TiTe3 (P21/m), (001) surface by r2SCAN+D4 -> work function 4.79 eV
ThMoSi2 (Pnma), (011) surface by r2SCAN+rVV10 -> work function 3.19 eV